DFT results

Crystal & Space group & Case & Functional & Remark & Result & measured \\
\hline
lithium calcium silicate(100) slab & No. 121 & 5.0 Å thick film & BLYP+D3(BJ) & doubtful: it includes the strain energy of another functional's geometry & surface energy σ 1.73 J m⁻² & - \\
tantalum diselenide & No. 194 & Bi_Ta defect, 1/8 substitution & DFT (r2SCAN) & doubtful & density of states within about 0.4 eV of the Fermi energy 0.517 states/eV per atom & - \\
TiO2-II & Pbcn & (100) surface, 11.3 Å film & DFT (PBE) & - & ionisation energy 7.73 eV & TiO2 (phase not stated): ionisation energy = 7.3 eV \\
LiHg₃(0001) slab & No. 194 & 9.6 Å thick film & DFT (PBEsol) & - & surface energy σ 0.54 J m⁻² & - \\